DFT results

| Compound | Space group | Theory | Calculated smallest direct gap [eV] |
|---|---|---|---|
| Ag4Sc4SeTe7 | R3m, #160 | evGW0@PBEsol | 1.280 |
| ordered Rb0.8Na0.2I | Immm, #71 | HSE06 | 4.721 |